Simulation summary

## alpha-aluminum(III) oxide, point defect Mo_i, net spin moment: 1 μB for charge +5, 2 μB for charge +4
DD-r2SCAN results
remark: the same atoms are lower as another defect; an unsure charge correction
(5+/4+) transition level above the valence band: 1.26 eV
(5+/4+) transition level below the conduction band: 8.89 eV

## ordered Hf0.5Zr0.5O2 (space group Pc, #7), (V_O + V_Zr) complex, O site, 1 Hf + 2 Zr neighbours at a mean 2.11 Å, net moment 0 μB at charge -2 and 1 μB at charge -3
HSE results
(2-/3-) triple acceptor level above the valence band: 5.05 eV
(2-/3-) triple acceptor level below the conduction band: 0.57 eV

## 4H-SiC (space group P63mc), O on C's site next to Ti on Si's site, in its lowest form at each charge
HSE results
remark: not checked against measurements
(2+/+) double donor level above the valence band: 1.56 eV
pressure coefficient of ε(+2/+1) − EV: 8 meV/GPa
pressure dependence of the (+2/+1) level depth below EC, d(EC − ET)/dP: -6 meV/GPa